DFT results

Compound & Space group & System & Method & Electronic density of states near the Fermi level (within about 0.4 eV) [states/eV per atom] \\
\hline
La$_2$Ag$_4$ZnGa$_3$ & P$\bar{4}$m2, tetragonal & neutral Ga-on-Ag antisite (GaAg) (site 1 of 3), 30-atom supercell & DFT (r2SCAN) & 0.555 \\